Simulation summary

Crystal  Symmetry  Functional  Average volume per atom [Å³/atom]
Ta2CoNiSi4  Pm  SevenNet-l3i5 (machine-learned potential)  13.4